Computed values

When the V(P)-V(Ga) complex in GaP (gallium phosphide) (charge -1, spin 1/2, about Cs symmetry, nucleus: P with 4 Ga at 2.33 to 2.38 Å, 2.33 Å from the atom with the most spin, mean of 2 alike) is calculated with HSE06 (remark: this charge is never the stable one; the isotropic part lacks core polarization), the weakest principal phosphorus-31 hyperfine coupling is 15.5 MHz, the middle principal phosphorus-31 HFC value by magnitude is 17.7 MHz and the strongest principal phosphorus-31 hyperfine coupling is 44.4 MHz.
We ran HSE06 on the V(O)-P(Si) complex in low quartz (silica) (charge 0, spin 1/2, about C1 symmetry, nucleus: P with 3 O at 1.60 to 1.64 Å, part of the defect, 2.62 Å from the atom with the most spin) (remark: the isotropic part lacks core polarization) and found that its weakest principal phosphorus-31 hyperfine coupling is 1595 MHz, its middle principal phosphorus-31 HFC value by magnitude is 1659 MHz and its strongest principal phosphorus-31 hyperfine coupling is 1882 MHz.